Calculated properties

one Pt atom on unsupported perfect graphene by HSE06+rVV10 on r2SCAN+rVV10 geometries (remark: not checked against measurements) => penetration barrier through the sheet from the landing site 9.92 eV
Sc at the symmetric Σ11 (113)[1-10] tilt GB in face-centered cubic Ir, substitutional solute on the Ir site, 1.17 atoms nm⁻² by LAK + Landauer transport (remark: the same calculation in r2SCAN missed its lab check on pure metals' clean boundaries; may not be converged) => RA_doped − RA_clean 0.097 fΩ m², areal resistance 0.396 fΩ m², mean electron reflectivity 44.2 %, area-normalized Landauer conductance 1.117 ×10¹⁵ S/m²
V_O in a monoclinic-HfO2(010) stack between W(110) electrodes, site in the monoclinic-phase HfO2 film with 3 Hf bonds, 4.2 Å from the electrode's outermost plane at interface 1, 9.4×10¹³ cm⁻² by LAK (remark: one site in one model; only its sign was checked against measurements) => Δφ_bn (positive if EWF rises) -0.05 eV
freestanding GaN thin film with (0001) orientation and 10 cation layers derived from the wurtzite structure (P63mc), adsorption of OH⁻ at the positive polar face and H⁺ at the opposite face, each at an areal density of 3 per 35 Å², 2×2 cell by r2SCAN+rVV10 (remark: not checked against measurements) => effective coordination number CN_eff for cation plane 1, starting from the surface with positive polarization charge 3.9, effective coordination number CN_eff for cation plane 2, starting from the surface with positive polarization charge 4.0, effective coordination number CN_eff for cation plane 3, starting from the surface with positive polarization charge 4.0, effective coordination number CN_eff for cation plane 4, starting from the surface with positive polarization charge 4.0, effective coordination number CN_eff for cation plane 5, starting from the surface with positive polarization charge 4.0, effective coordination number CN_eff for cation plane 6, starting from the surface with positive polarization charge 4.0
clean NiAl(110), Ta atom (bonded to 5 Cl, and to Ni of the surface) of intact adsorbed TaCl5, adsorbed at an areal density of 1.08/nm² by r2SCAN+rVV10 => shortest Ta–Cl bond 2.37 Å, largest bond length d(Ta–Cl) 2.44 Å, Ta–Ni bond length to the surface 2.41 Å, height z (z = 0 at the top heavy atom of the adsorbate-free surface) 2.3 Å
the gas-phase dissociation Co(CO)2(NO)(OH2) → Co(CO)2(NO) + H2O by B2GP-PLYP-D3(BJ)//ωB97X-D3(BJ) (remark: not checked against measurements) => BDE at 0 K 0.56 eV
cleavage reaction N2H4(a) → 2 NH2(a) on the NH-covered Mo(110) facet (7.1 NH per square nanometre), 1.12 nm² surface supercell by rev-vdW-DF2 (remark: this method missed its lab check on clean surfaces' barriers; the layer has a lower arrangement that the search missed; the search may have missed a lower arrangement of the layer) => E_a from the adsorbed reactant 0.29 eV, E_a of the reverse step, with the products adsorbed apart as the reference 3.17 eV, change in apparent activation energy relative to the clean surface, both measured from the gas phase 0.68 eV
amorphous Ga-Zn oxide (Ga:Zn = 1:1), O atom (neighbours Ga at 1.83 Å (which has 3 O), Zn at 1.97 Å (4 O), Ga at 2.11 Å (5 O); 2.0 Å from the defect) at an O vacancy holding one H (charge 0; as H on metal; the missing O was bonded to 2 Ga and 2 Zn; nearest metals Zn at 1.9 Å, Zn at 2.0 Å, Ga at 2.4 Å, Ga at 2.4 Å and Zn at 3.1 Å) by r²SCAN (remark: not checked against measurements; a learned potential made the glass; this form is never the stable one in HSE06) => isotropic hyperfine interaction constant of the ¹⁷O nucleus -86.0 MHz, ¹⁷O hyperfine coupling A_xx (smallest-magnitude principal value) -63.0 MHz, ¹⁷O hyperfine principal value (intermediate in magnitude) -64.0 MHz, principal ¹⁷O HFCC (largest in magnitude) -131 MHz